DFT results

We ran r2SCAN+rVV10 with HSE06 band edges on a fluorine substitutional on tellurium in GaAlTe3 in Cc, monoclinic (4a site (0.4, 0.08, 0.65), most favorable growth conditions for the defect) (remark: further charges may be stable) and found that its formation energy with Fermi level in mid gap is 1.81 eV.
When an indium substitutional on cadmium in MgCdSe2 in P-4m2, tetragonal is calculated with DD-RSH-CAM (remark: further charges may be stable), the transition level above valence band (+1/0) is 3.16 eV and the transition level below conduction band (+1/0) is 0.04 eV.
When a magnesium substitutional on aluminum in α-calcium pentafluoroaluminate is calculated with r2SCAN with HSE06 band edges (remark: further charges may be stable), the emission width at 300 K (electron capture at charge 0) is 0.96 eV.
When Sr vacancy in BaSrAg2Te2F2 in P4mm (in the growth that favours it most) is calculated with r2SCAN with HSE06 band edges (remark: further charges may be stable), the formation energy with Fermi level in mid gap is -0.14 eV.
When the (110) facet of filled skutterudite CeRu4P12 (terminated by a half layer of P over P, from the bulk band edges) is calculated with r2SCAN, the ionization potential is 5.35 eV.
When the (10-10) facet of LaRu3Si2 in P6/mmm, hexagonal (terminated by LaRu over Si) is calculated with r2SCAN, the work function is 3.47 eV.
We ran r2SCAN on a neutral missing tungsten atom in W2B (tungsten hemiboride) in I4/mcm, tetragonal (tungsten-rich environment) and found that its formation energy is 2.45 eV.
We ran r2SCAN on the (210) facet of Ca2BN2F in Pnma, orthorhombic (terminated by N over F) and found that its outer atoms move out from slab middle (N) is -0.17 Å.
When the (110) surface of CsLiCdP2O7 in Pmc21 (ending in 2 Cs over O, from the bulk band edges) is calculated with r2SCAN, the electron affinity is 1.71 eV.
We ran DD-RSH-CAM on a missing zinc atom in ZnAlSbTe in R3m, rhombohedral (remark: further charges may be stable) and found that its transition level above valence band (-1/-2) is 0.81 eV and its transition level below conduction band (-1/-2) is 1.47 eV.
We ran HSE06 on the (100) surface of DyPtSb in F-43m (ending in Pt over DySb, from the bulk band edges) (remark: 4f levels left out) and found that its ionization potential is 4.26 eV.
We ran r2SCAN with HSE06 band edges on a magnesium substitutional on gallium in ZnInGaO4 (IGZO) in R3m, rhombohedral (remark: further charges may be stable) and found that its transition level above valence band (0/-1) is 0.84 eV and its transition level below conduction band (0/-1) is 2.17 eV.
When the (011) facet of BaYCuS3 in Cmcm, orthorhombic (terminated by Cu over S, from the bulk band edges) is calculated with HSE06, the electron affinity is 3.80 eV.
We ran r2SCAN with HSE06 band edges on an aluminum antisite on the calcium site in Ca3Al2Si3O12 in Ia-3d, cubic and found that its transition level above valence band (+1/0) is 6.08 eV, its transition level below conduction band (+1/0) is 0.98 eV, its transition level above valence band (0/-1) is 6.70 eV and its transition level below conduction band (0/-1) is 0.36 eV.
We ran HSE06 on the (100) facet of HfZrSe4 in C2/m, monoclinic (terminated by 2 Se over HfZr, from the bulk band edges) and found that its ionization potential is 6.08 eV.
When the (110) facet of Ca2ZnCrN4 in Pmn21, orthorhombic (terminated by Zn over N) is calculated with r2SCAN, the surface energy is 0.91 J/m2.